When PbCd<sub>3</sub>S<sub>4</sub> in Cm (+3% (100) biaxial strain) is calculated with DFT-PBEsol, the lowest Γ-point phonon frequency excluding acoustic modes (imaginary reported as negative) is 31.27 1/cm. We ran DFT-PBEsol on CsYHgF<sub>6</sub> in P312 (+2% [0001] uniaxial strain) and found that its lowest Γ-point phonon frequency excluding acoustic modes (imaginary reported as negative) is 50.09 1/cm, its relative permittivity ε<sub>r</sub> (electronic contribution, averaged over directions) is 2.190, its mean long-wavelength refractive index is 1.480 and its Δn (n<sub>e</sub> − n<sub>o</sub>) is -0.082. We ran DFT-PBEsol on B<sub>2</sub>PSb in R3m (uniaxial [11-20] strain of +2%, laterally clamped) (remark: doubtful: differences from other cells or methods may come from unequal k-meshes, smearings or other settings) and found that its lowest Γ-point phonon frequency excluding acoustic modes (imaginary reported as negative) is 82.26 1/cm. When BeZnS<sub>2</sub> in P-4m2 is calculated with DFT-PBEsol, the lowest Γ-point phonon frequency excluding acoustic modes (imaginary reported as negative) is 142.4 1/cm, the relative permittivity ε<sub>r</sub> (electronic contribution, averaged over directions) is 5.737, the lattice thermal conductivity at room temperature, averaged over x, y and z is 29.77 W/m·K, the in-plane (⊥ c) lattice thermal conductivity at room temperature is 33.74 W/m·K, the κ<sub>L</sub>,c(300 K) is 21.82 W/m·K and the isotopically pure lattice thermal conductivity κ<sub>pure</sub> at room temperature, averaged over x, y and z is 33.06 W/m·K. When Zr<sub>2</sub>Pt<sub>2</sub>S<sub>2</sub>Te<sub>5</sub>Se in Cm is calculated with DFT-PBEsol, the lowest Γ-point phonon frequency excluding acoustic modes (imaginary reported as negative) is 56.06 1/cm. We ran PET-OMat-S (machine-learned potential) on GaAl<sub>2</sub>BAs<sub>4</sub> in R3m and found that its lowest Γ-point phonon frequency excluding acoustic modes (imaginary reported as negative) is 54.68 1/cm. When YCo<sub>4</sub>Ga in F-43m is calculated with DFT (r2SCAN), the lowest Γ-point phonon frequency excluding acoustic modes (imaginary reported as negative) is 104.2 1/cm. We ran DFT-PBEsol on Y<sub>2</sub>Ir<sub>2</sub>Cu in Immm (-1.5% [010] uniaxial strain) and found that its lowest Γ-point phonon frequency excluding acoustic modes (imaginary reported as negative) is 90.49 1/cm. When HfVCN in Pmn2<sub>1</sub> is calculated with DFT-PBEsol, the lowest Γ-point phonon frequency excluding acoustic modes (imaginary reported as negative) is 62.66 1/cm. When Al2RuCu in Fm-3m (on the lattice of Ti2RuCu) is calculated with DFT-PBEsol, the lowest Γ-point phonon frequency excluding acoustic modes (imaginary reported as negative) is 119.9 1/cm, the electron-phonon coupling constant λ is 0.421 and the conduction-electron mean free path at room temperature is 7.613 nm. When Pb<sub>2</sub>CuS<sub>3</sub> in Immm is calculated with DFT (r2SCAN), the lowest Γ-point phonon frequency excluding acoustic modes (imaginary reported as negative) is -34.33 1/cm. When YTaAs in I4/mmm (+0.75% (001) biaxial strain) is calculated with PET-OMAD-S (machine-learned potential), the lowest Γ-point phonon frequency excluding acoustic modes (imaginary reported as negative) is 108.2 1/cm.